DFT results

When Fe3Ge2Zr (P21/m) is calculated with r²SCAN, the E_form is -0.26 eV atom⁻¹.
When Cu4KSb2 (R-3m) is calculated with r²SCAN+rVV10, the E_form is -0.16 eV atom⁻¹.